DFT results

Compound	Space group	Theory	Atomic volume [Å³ per atom]
NbVO$_{4}$	C2/m	HSE06	12.7